{"compound": "F-doped (20-21)[1-210] symmetric tilt GB in hcp Ru", "system": "on the Ru site under the strongest compression, 1 solute/0.72 nm²", "method": "r2SCAN", "remark": "this method missed its lab check", "segregation energy relative to a substitutional site in bulk Ru (negative = favorable segregation) [eV]": -0.48}